PBE0-D3(BJ)//ωB97X-D3(BJ) run on gas-phase silylation reaction TaI5 + Si2H6 → Ta(SiH3)I4 + SiH3I (remark: not checked against measurements) finished: reaction enthalpy at 298 K = 24.1 kJ/mol